Calculations on the N_O defect in monoclinic hafnium(IV) oxide (charge +2, spin 1/2, on the O site with 3 Hf at a mean 2.08 Å, about C1 symmetry, nucleus: Hf with 7 O at 2.05 to 2.27 Å, 3.1 Å from the atom with the most spin) with DD-PBE0 on HSE06 geometries (remark: the isotropic part lacks core polarization) yield an isotropic hyperfine coupling constant of ¹⁷⁷Hf of 17.3 MHz and a dipolar ¹⁷⁷Hf hyperfine coupling constant T (A∥ = a_iso + 2T) of 1.59 MHz.